Relaxed structures from a DFT study of Ni(tmeda)Cl2 adsorbed on Al/Ni-terminated NiAl(110) precovered with 21.9 Ni per nm²

They can include metastable forms and reference structures, such as a clean host or a free molecule. Learned potentials proposed many of the starting structures, and made any amorphous part.

A slab (Al56C6Cl2H16N2Ni93, net moment 5.3 μB), relaxed in rev-vdW-DF2 with the first 56 atoms held:
175
Lattice="14.112 0 0 -4.704 11.6418 0 0 0 27.5" pbc="T T F"
Ni 0 0 6
Ni 7.056 0 6
Al 4.704 0.832 6
Al 11.76 0.832 6
Ni 2.352 1.663 6
Ni 9.408 1.663 6
Al 0 2.495 6
Al 7.056 2.495 6
Ni 4.704 3.326 6
Ni 11.76 3.326 6
Al 2.352 4.158 6
Al 9.408 4.158 6
Ni 0 4.989 6
Ni 7.056 4.989 6
Al -2.352 5.821 6
Al 4.704 5.821 6
Ni 2.352 6.652 6
Ni 9.408 6.652 6
Al 0 7.484 6
Al 7.056 7.484 6
Ni -2.352 8.316 6
Ni 4.704 8.316 6
Al 2.352 9.147 6
Al 9.408 9.147 6
Ni 0 9.979 6
Ni 7.056 9.979 6
Al -2.352 10.81 6
Al 4.704 10.81 6
Ni 3.528 0 8.037
Ni 10.584 0 8.037
Al 1.176 0.832 8.037
Al 8.232 0.832 8.037
Ni 5.88 1.663 8.037
Ni 12.936 1.663 8.037
Al 3.528 2.495 8.037
Al 10.584 2.495 8.037
Ni 1.176 3.326 8.037
Ni 8.232 3.326 8.037
Al -1.176 4.158 8.037
Al 5.88 4.158 8.037
Ni 3.528 4.989 8.037
Ni 10.584 4.989 8.037
Al 1.176 5.821 8.037
Al 8.232 5.821 8.037
Ni -1.176 6.652 8.037
Ni 5.88 6.652 8.037
Al 3.528 7.484 8.037
Al 10.584 7.484 8.037
Ni 1.176 8.316 8.037
Ni 8.232 8.316 8.037
Al -1.176 9.147 8.037
Al 5.88 9.147 8.037
Ni -3.528 9.979 8.037
Ni 3.528 9.979 8.037
Al 1.176 10.81 8.037
Al 8.232 10.81 8.037
Al 7.029 2.46 10.033
Ni 4.714 3.332 10.006
Ni 11.752 3.336 9.998
Al 2.395 4.211 10.027
Al 9.434 4.193 10.031
Al 7.041 7.473 10.046
Al -2.333 10.826 10.043
Al 4.712 10.823 10.041
Ni 7.069 0.004 10.129
Al 4.716 0.822 10.053
Al 11.792 0.83 10.087
Ni 9.386 1.65 10.077
Ni 2.308 1.659 10.075
Al -0.054 2.436 10.061
Ni 0.025 4.989 10.075
Ni 7.085 5.007 10.073
Al 4.684 5.841 10.065
Al 11.748 5.838 10.056
Ni 9.388 6.645 10.141
Ni 2.324 6.652 10.137
Al -0.016 7.467 10.055
Ni -2.329 8.347 10.138
Ni 4.726 8.35 10.125
Al 2.346 9.146 10.074
Al 9.413 9.138 10.067
Ni -0.023 9.948 10.13
Ni 7.027 9.951 10.102
Ni -4.681 11.639 10.109
Ni 8.229 3.332 11.845
Ni 1.187 3.353 11.811
Ni 3.544 0.016 11.994
Ni 10.578 0.016 11.987
Al 3.517 2.535 11.977
Al 10.573 2.503 11.997
Al -1.167 4.091 11.989
Al 5.901 4.171 11.997
Ni -1.192 6.638 12.007
Ni 5.869 6.655 12.005
Ni 1.132 8.197 12.003
Ni 8.192 8.198 11.988
Ni -3.487 10.111 11.98
Ni 3.559 10.093 11.986
Ni 5.835 1.674 12.082
Ni 3.549 5.041 12.134
Ni 10.636 4.973 12.071
Al 10.581 7.541 12.124
Al 3.523 7.562 12.11
Al 8.23 10.7 12.062
Al 1.169 10.751 12.116
Al 8.222 0.929 12.359
Al 1.212 0.986 12.372
Ni 12.841 1.505 12.421
Al 8.249 5.732 12.392
Al -1.181 9.147 12.431
Al 5.873 9.155 12.422
Al 1.13 5.684 12.467
Ni 0.015 3.205 13.915
Ni 11.758 3.322 13.901
Ni 4.705 3.362 13.866
Ni 2.317 3.452 13.918
Ni 7.074 3.302 13.973
Ni 9.381 3.412 13.961
Ni 9.419 11.322 13.999
Ni 3.489 1.437 14.088
Ni 10.534 1.421 14.124
Ni -1.127 5.252 14.082
Ni 5.919 5.287 14.135
Ni 2.299 7.096 14.078
Ni -0.008 7.242 14.096
Ni 9.37 7.199 14.13
Ni 7.062 7.285 14.076
Ni -2.363 11.105 14.071
Ni 4.695 11.07 14.066
Ni 2.38 11.162 14.1
Ni 7.049 11.171 14.097
Ni -2.331 7.231 14.169
Ni 4.727 7.219 14.163
Ni 3.504 9.108 14.171
Ni -3.545 9.173 14.162
Ni 1.176 9.187 14.187
Ni 8.248 9.26 14.15
Ni -0.025 11.121 14.168
Ni 5.861 1.429 14.524
Ni 10.603 5.281 14.487
Ni 3.565 5.259 14.625
Ni 8.267 1.439 14.707
Ni 8.192 5.271 14.737
Ni -1.184 9.181 14.767
Ni 5.889 9.194 14.754
Ni 1.272 1.481 14.881
Ni 12.864 1.471 14.975
Ni 1.117 5.223 14.998
H -3.707 10.709 16.491
H 3.945 1.952 16.62
H 3.534 3.676 16.758
Cl 0.779 4.375 16.991
Cl 12.882 1.915 17.094
C 3.845 2.789 17.326
H 8.843 10.96 17.314
H -1.755 11.554 17.326
Ni 0.959 2.166 17.478
C -4.199 10.786 17.471
H 4.824 2.981 17.805
H 10.063 9.84 18.023
N 1.096 0.267 18.234
C 2.558 0.033 18.35
N 2.824 2.473 18.352
H 2.611 4.524 18.821
H -1.95 10.735 18.901
C 3.203 1.206 19.046
H 4.3 1.097 19.064
C 2.797 3.578 19.34
H 13.464 0.384 19.403
C 0.434 0.313 19.561
H 3.765 3.632 19.868
H 0.756 1.19 20.135
H 2.865 1.27 20.089
H 1.992 3.408 20.068
H -4.04 11.036 20.132

A slab (Al56C6Cl2H16N2Ni93, net moment 8.3 μB), relaxed in rev-vdW-DF2 with the first 56 atoms held:
175
Lattice="14.112 0 0 -4.704 11.6418 0 0 0 27.5" pbc="T T F"
Ni 0 0 6
Ni 7.056 0 6
Al 4.704 0.832 6
Al 11.76 0.832 6
Ni 2.352 1.663 6
Ni 9.408 1.663 6
Al 0 2.495 6
Al 7.056 2.495 6
Ni 4.704 3.326 6
Ni 11.76 3.326 6
Al 2.352 4.158 6
Al 9.408 4.158 6
Ni 0 4.989 6
Ni 7.056 4.989 6
Al -2.352 5.821 6
Al 4.704 5.821 6
Ni 2.352 6.652 6
Ni 9.408 6.652 6
Al 0 7.484 6
Al 7.056 7.484 6
Ni -2.352 8.316 6
Ni 4.704 8.316 6
Al 2.352 9.147 6
Al 9.408 9.147 6
Ni 0 9.979 6
Ni 7.056 9.979 6
Al -2.352 10.81 6
Al 4.704 10.81 6
Ni 3.528 0 8.037
Ni 10.584 0 8.037
Al 1.176 0.832 8.037
Al 8.232 0.832 8.037
Ni 5.88 1.663 8.037
Ni 12.936 1.663 8.037
Al 3.528 2.495 8.037
Al 10.584 2.495 8.037
Ni 1.176 3.326 8.037
Ni 8.232 3.326 8.037
Al -1.176 4.158 8.037
Al 5.88 4.158 8.037
Ni 3.528 4.989 8.037
Ni 10.584 4.989 8.037
Al 1.176 5.821 8.037
Al 8.232 5.821 8.037
Ni -1.176 6.652 8.037
Ni 5.88 6.652 8.037
Al 3.528 7.484 8.037
Al 10.584 7.484 8.037
Ni 1.176 8.316 8.037
Ni 8.232 8.316 8.037
Al -1.176 9.147 8.037
Al 5.88 9.147 8.037
Ni -3.528 9.979 8.037
Ni 3.528 9.979 8.037
Al 1.176 10.81 8.037
Al 8.232 10.81 8.037
Al -0.059 2.43 10.049
Ni 4.719 3.327 9.992
Ni 11.747 3.333 9.997
Al 9.432 4.195 10.027
Al -0.02 7.462 10.045
Al 7.044 7.466 10.039
Al -2.335 10.833 10.045
Al 4.721 10.828 10.037
Ni 7.075 0.003 10.122
Al 4.724 0.825 10.065
Al 11.788 0.824 10.083
Ni 2.32 1.671 10.072
Ni 9.384 1.653 10.077
Al 7.02 2.447 10.057
Al 2.404 4.225 10.052
Ni 0.035 4.987 10.079
Ni 7.071 4.995 10.078
Al 4.672 5.829 10.086
Al 11.75 5.837 10.055
Ni 9.393 6.646 10.136
Ni 2.326 6.655 10.116
Ni 4.732 8.349 10.105
Ni -2.328 8.353 10.141
Al 2.346 9.149 10.066
Al 9.417 9.141 10.066
Ni -0.027 9.943 10.126
Ni 7.03 9.945 10.105
Ni -4.681 11.639 10.112
Ni 1.165 3.323 11.798
Ni 8.237 3.332 11.847
Ni 3.543 0.025 11.987
Ni 10.584 0.015 11.996
Al 10.575 2.5 12.003
Al 3.513 2.588 11.969
Al -1.172 4.089 11.986
Al 5.904 4.148 12.02
Ni -1.191 6.638 12.002
Ni 5.879 6.631 11.991
Ni 1.127 8.168 11.989
Ni 8.199 8.2 11.976
Ni -3.486 10.11 11.988
Ni 3.575 10.113 11.975
Ni 10.636 4.976 12.066
Al 10.588 7.543 12.127
Al 3.518 7.604 12.072
Al 1.178 10.726 12.092
Al 8.232 10.704 12.069
Ni 5.798 1.633 12.186
Al 8.228 0.943 12.365
Al 1.229 0.994 12.409
Ni 12.849 1.518 12.351
Ni 3.639 5.152 12.37
Al 1.124 5.647 12.447
Al 8.252 5.737 12.358
Al -1.179 9.149 12.433
Al 5.88 9.145 12.393
Ni 0.027 3.202 13.906
Ni 11.772 3.309 13.908
Ni 4.675 3.377 13.909
Ni 2.323 3.533 13.89
Ni 3.46 1.454 14.047
Ni 7.08 3.269 13.985
Ni 9.395 3.386 13.961
Ni 2.343 6.997 14.017
Ni 7.064 7.261 14.048
Ni 9.428 11.297 13.997
Ni 10.557 1.403 14.142
Ni -1.119 5.245 14.08
Ni 0.007 7.239 14.071
Ni 4.711 7.169 14.1
Ni 9.378 7.183 14.123
Ni 3.502 9.089 14.139
Ni 1.19 9.18 14.148
Ni 8.25 9.236 14.142
Ni -2.349 11.097 14.062
Ni -0.011 11.143 14.128
Ni 4.688 11.061 14.074
Ni 7.045 11.142 14.113
Ni 2.369 11.195 14.071
Ni 5.919 5.268 14.196
Ni -2.323 7.223 14.176
Ni -3.537 9.165 14.175
Ni 10.613 5.264 14.488
Ni 8.286 1.429 14.741
Ni 5.832 1.467 14.689
Ni 8.204 5.248 14.694
Ni 5.874 9.16 14.713
Ni -1.162 9.182 14.764
Ni 1.304 1.482 14.948
Ni 12.866 1.456 14.949
Ni 1.042 5.201 15.001
Ni 3.643 5.192 15.051
Ni 5.768 3.648 16.066
H 5.254 0.435 16.684
H 3.327 1.823 16.703
H 6.667 6.787 16.652
Cl 0.012 1.424 16.761
Cl 2.313 5.617 16.788
H 8.347 5.218 17.012
H 5.027 6.57 17.317
H 6.756 0.936 17.518
C 6.094 6.393 17.502
C 5.66 0.941 17.578
C 3.673 2.284 17.639
N 5.155 2.331 17.635
N 6.345 4.94 17.636
H 3.249 3.293 17.695
H 8.058 3.671 17.831
C 7.798 4.736 17.84
H 6.406 6.916 18.427
H 5.331 0.375 18.472
H 3.315 1.679 18.494
H 4.533 4.79 18.672
C 5.572 4.453 18.804
H 8.124 5.196 18.793
C 5.643 2.948 18.894
H 6.68 2.62 19.053
H 5.96 4.912 19.735
H 5.049 2.582 19.753

A slab (Al56C6Cl2H16N2Ni93, net moment 4.2 μB), relaxed in rev-vdW-DF2 with the first 56 atoms held:
175
Lattice="14.112 0 0 -4.704 11.6418 0 0 0 27.5" pbc="T T F"
Ni 0 0 6
Ni 7.056 0 6
Al 4.704 0.832 6
Al 11.76 0.832 6
Ni 2.352 1.663 6
Ni 9.408 1.663 6
Al 0 2.495 6
Al 7.056 2.495 6
Ni 4.704 3.326 6
Ni 11.76 3.326 6
Al 2.352 4.158 6
Al 9.408 4.158 6
Ni 0 4.989 6
Ni 7.056 4.989 6
Al -2.352 5.821 6
Al 4.704 5.821 6
Ni 2.352 6.652 6
Ni 9.408 6.652 6
Al 0 7.484 6
Al 7.056 7.484 6
Ni -2.352 8.316 6
Ni 4.704 8.316 6
Al 2.352 9.147 6
Al 9.408 9.147 6
Ni 0 9.979 6
Ni 7.056 9.979 6
Al -2.352 10.81 6
Al 4.704 10.81 6
Ni 3.528 0 8.037
Ni 10.584 0 8.037
Al 1.176 0.832 8.037
Al 8.232 0.832 8.037
Ni 5.88 1.663 8.037
Ni 12.936 1.663 8.037
Al 3.528 2.495 8.037
Al 10.584 2.495 8.037
Ni 1.176 3.326 8.037
Ni 8.232 3.326 8.037
Al -1.176 4.158 8.037
Al 5.88 4.158 8.037
Ni 3.528 4.989 8.037
Ni 10.584 4.989 8.037
Al 1.176 5.821 8.037
Al 8.232 5.821 8.037
Ni -1.176 6.652 8.037
Ni 5.88 6.652 8.037
Al 3.528 7.484 8.037
Al 10.584 7.484 8.037
Ni 1.176 8.316 8.037
Ni 8.232 8.316 8.037
Al -1.176 9.147 8.037
Al 5.88 9.147 8.037
Ni -3.528 9.979 8.037
Ni 3.528 9.979 8.037
Al 1.176 10.81 8.037
Al 8.232 10.81 8.037
Al 7.02 2.453 10.048
Ni 4.71 3.341 10.007
Ni 11.754 3.339 10.005
Al 2.383 4.193 9.992
Al 9.432 4.193 10.027
Al 7.042 7.475 10.05
Al -2.337 10.825 10.043
Al 4.712 10.82 10.046
Ni 0.021 0.002 10.107
Al 4.722 0.828 10.061
Al 11.789 0.833 10.082
Ni 2.307 1.648 10.08
Ni 9.382 1.651 10.079
Al -0.052 2.44 10.07
Ni 0.024 4.995 10.069
Ni 7.088 5.004 10.072
Al -2.362 5.844 10.056
Al 4.695 5.85 10.05
Ni 2.324 6.645 10.148
Ni 9.389 6.649 10.145
Al -0.014 7.469 10.056
Ni 4.724 8.348 10.149
Ni -2.331 8.351 10.145
Al 2.351 9.135 10.075
Al 9.412 9.142 10.071
Ni -0.024 9.949 10.114
Ni 7.028 9.953 10.102
Ni 2.366 11.639 10.118
Ni 8.227 3.341 11.849
Ni 1.202 3.379 11.807
Ni 3.53 0.03 11.988
Ni 10.581 0.024 11.985
Al 3.527 2.512 11.987
Al 10.569 2.51 12.003
Al -1.154 4.115 11.992
Al 5.902 4.164 11.996
Ni 3.542 4.965 12.003
Ni -1.185 6.647 12.01
Ni 5.863 6.668 12.008
Ni 1.139 8.194 12.005
Ni 8.191 8.209 11.993
Ni -3.495 10.128 11.986
Ni 3.554 10.08 11.99
Ni 10.632 4.976 12.051
Al 10.579 7.545 12.135
Al 1.162 10.738 12.088
Al 8.228 10.716 12.064
Ni 5.843 1.632 12.156
Al 3.517 7.521 12.153
Al 8.242 0.933 12.333
Al 1.21 1.034 12.415
Ni 12.835 1.536 12.366
Al 8.247 5.745 12.397
Al -1.187 9.153 12.412
Al 5.865 9.158 12.442
Al 1.175 5.704 12.503
Ni 0.016 3.214 13.902
Ni 2.307 3.435 13.92
Ni 4.707 3.367 13.868
Ni 11.761 3.351 13.895
Ni 7.067 3.322 13.986
Ni 9.38 3.436 13.96
Ni -2.365 11.13 14.048
Ni 2.369 11.235 14.05
Ni 9.422 11.347 13.992
Ni 3.47 1.463 14.144
Ni -1.121 5.277 14.088
Ni 5.912 5.318 14.109
Ni 9.368 7.231 14.146
Ni -0.008 7.279 14.095
Ni 7.06 7.315 14.085
Ni 8.248 9.288 14.149
Ni 4.696 11.112 14.061
Ni -0.023 11.18 14.14
Ni 7.046 11.196 14.098
Ni 10.548 1.454 14.154
Ni 2.287 7.202 14.162
Ni -2.327 7.261 14.177
Ni 4.737 7.281 14.198
Ni -3.545 9.202 14.174
Ni 3.504 9.172 14.201
Ni 1.167 9.252 14.164
Ni 3.535 5.322 14.376
Ni 10.602 5.312 14.453
Ni 5.847 1.474 14.648
Ni 8.272 1.473 14.707
Ni 8.188 5.296 14.733
Ni -1.175 9.221 14.738
Ni 5.899 9.242 14.778
Ni 12.852 1.49 14.945
Ni 1.284 1.501 15.016
Ni 1.132 5.254 14.969
H -1.768 11.24 16.63
H 4.616 3.127 16.672
H 3.751 4.681 16.708
Cl -0.129 1.392 16.849
Cl 0.816 4.467 16.995
C 4.299 3.952 17.325
H -3.344 10.906 17.396
Ni 1.778 2.508 17.504
H 4.441 1.039 17.553
C -2.293 11.148 17.592
H 5.192 4.441 17.757
H -1.83 10.336 18.183
N 2.514 0.786 18.332
N 3.409 3.453 18.398
C 3.957 1.068 18.543
H 2.599 5.384 18.686
H 4.416 0.275 19.164
C 4.126 2.42 19.193
H 5.196 2.68 19.283
C 3.054 4.587 19.282
H 0.759 0.332 19.4
C 1.791 0.631 19.617
H 3.963 4.974 19.779
H 2.334 4.256 20.042
H 1.767 1.575 20.174
H 3.706 2.416 20.209
H -2.431 11.493 20.236

A slab (Al56C6Cl2H16N2Ni93, net moment 7.9 μB), relaxed in rev-vdW-DF2 with the first 56 atoms held:
175
Lattice="14.112 0 0 -4.704 11.6418 0 0 0 27.5" pbc="T T F"
Ni 0 0 6
Ni 7.056 0 6
Al 4.704 0.832 6
Al 11.76 0.832 6
Ni 2.352 1.663 6
Ni 9.408 1.663 6
Al 0 2.495 6
Al 7.056 2.495 6
Ni 4.704 3.326 6
Ni 11.76 3.326 6
Al 2.352 4.158 6
Al 9.408 4.158 6
Ni 0 4.989 6
Ni 7.056 4.989 6
Al -2.352 5.821 6
Al 4.704 5.821 6
Ni 2.352 6.652 6
Ni 9.408 6.652 6
Al 0 7.484 6
Al 7.056 7.484 6
Ni -2.352 8.316 6
Ni 4.704 8.316 6
Al 2.352 9.147 6
Al 9.408 9.147 6
Ni 0 9.979 6
Ni 7.056 9.979 6
Al -2.352 10.81 6
Al 4.704 10.81 6
Ni 3.528 0 8.037
Ni 10.584 0 8.037
Al 1.176 0.832 8.037
Al 8.232 0.832 8.037
Ni 5.88 1.663 8.037
Ni 12.936 1.663 8.037
Al 3.528 2.495 8.037
Al 10.584 2.495 8.037
Ni 1.176 3.326 8.037
Ni 8.232 3.326 8.037
Al -1.176 4.158 8.037
Al 5.88 4.158 8.037
Ni 3.528 4.989 8.037
Ni 10.584 4.989 8.037
Al 1.176 5.821 8.037
Al 8.232 5.821 8.037
Ni -1.176 6.652 8.037
Ni 5.88 6.652 8.037
Al 3.528 7.484 8.037
Al 10.584 7.484 8.037
Ni 1.176 8.316 8.037
Ni 8.232 8.316 8.037
Al -1.176 9.147 8.037
Al 5.88 9.147 8.037
Ni -3.528 9.979 8.037
Ni 3.528 9.979 8.037
Al 1.176 10.81 8.037
Al 8.232 10.81 8.037
Al -0.037 2.451 10.039
Ni 4.701 3.327 9.987
Ni 11.765 3.337 10.005
Al 9.44 4.197 9.996
Al -0.024 7.469 10.044
Al 7.045 7.467 10.044
Al -2.344 10.828 10.049
Al 4.722 10.83 10.037
Ni 0.014 -0.001 10.12
Ni 7.077 0.007 10.115
Al 4.731 0.832 10.082
Al 11.776 0.824 10.064
Ni 2.335 1.673 10.081
Ni 9.362 1.65 10.079
Al 7.005 2.44 10.072
Al 2.394 4.218 10.074
Ni 0.04 4.997 10.081
Ni 7.067 4.992 10.07
Al -2.361 5.844 10.052
Al 4.671 5.827 10.085
Ni 9.386 6.646 10.142
Ni 2.326 6.657 10.123
Ni -2.333 8.348 10.146
Ni 4.732 8.35 10.105
Al 9.41 9.14 10.068
Al 2.35 9.155 10.064
Ni 7.034 9.949 10.114
Ni -0.032 9.951 10.107
Ni 8.263 3.374 11.807
Ni 1.154 3.311 11.851
Ni 3.533 0.027 11.989
Ni 10.58 0.022 11.998
Al 10.583 2.509 11.981
Al 3.507 2.574 12.002
Al 5.892 4.106 11.991
Al -1.169 4.153 12
Ni 10.599 4.975 12.029
Ni 5.881 6.631 11.987
Ni -1.2 6.654 12.013
Ni 1.118 8.189 11.98
Ni 8.205 8.201 11.986
Ni -3.503 10.07 11.989
Ni 3.574 10.15 11.983
Al 10.577 7.524 12.15
Al 3.521 7.621 12.068
Al 1.177 10.701 12.069
Al 8.218 10.744 12.094
Ni 12.902 1.632 12.151
Al 1.193 0.911 12.322
Al 8.245 1.027 12.439
Ni 5.74 1.529 12.363
Ni 3.623 5.149 12.355
Al 1.15 5.701 12.386
Al 8.227 5.72 12.438
Al 5.883 9.147 12.37
Al -1.191 9.155 12.435
Ni 7.076 3.174 13.887
Ni 11.757 3.343 13.882
Ni 4.7 3.355 13.9
Ni 9.37 3.411 13.924
Ni 0.015 3.308 13.978
Ni 2.344 3.496 13.961
Ni 2.353 7.055 14.031
Ni 2.361 11.275 14.021
Ni 3.494 1.444 14.107
Ni 10.522 1.428 14.113
Ni 5.96 5.246 14.097
Ni -1.151 5.289 14.129
Ni 4.713 7.178 14.088
Ni 0.014 7.269 14.08
Ni 7.056 7.254 14.06
Ni 3.501 9.125 14.139
Ni 1.202 9.213 14.143
Ni -2.352 11.091 14.062
Ni 4.676 11.091 14.077
Ni -0.004 11.157 14.099
Ni 9.431 11.213 14.058
Ni -2.324 7.247 14.201
Ni 9.352 7.176 14.16
Ni -3.546 9.151 14.201
Ni 8.227 9.227 14.152
Ni 7.026 11.145 14.15
Ni 10.588 5.287 14.442
Ni 12.905 1.452 14.636
Ni 1.231 1.473 14.669
Ni 5.855 9.17 14.683
Ni 1.106 5.263 14.809
Ni -1.151 9.203 14.77
Ni 5.788 1.453 14.924
Ni 8.179 5.212 14.85
Ni 8.323 1.44 14.973
Ni 3.633 5.238 14.953
H 10.334 4.17 16.551
Cl 6.961 2.063 16.723
Cl 4.757 4.616 16.76
H 6.01 7.46 16.769
H 7.786 7.568 16.785
H 9.706 2.593 17.085
Ni 7.043 4.53 17.088
C 10.007 3.591 17.429
C 6.892 7.536 17.422
H 9.577 6.147 17.469
H 6.832 8.472 18.013
H 10.853 3.499 18.137
N 8.869 4.274 18.081
N 6.941 6.361 18.314
C 9.3 5.655 18.416
H 4.854 6.466 18.623
H 8.385 2.455 19.03
H 10.201 5.625 19.06
C 8.188 6.401 19.118
C 5.772 6.41 19.217
C 8.53 3.506 19.304
H 8.491 7.447 19.308
H 7.6 3.872 19.757
H 5.734 5.502 19.835
H 5.835 7.297 19.876
H 9.35 3.579 20.043
H 7.984 5.945 20.097
